When Mn substituting for Ti in Ti2Si3 (space group P63/mmc) (1 in 16) is calculated with DFT (r2SCAN), the substitution energy E_sub is 1.21 eV.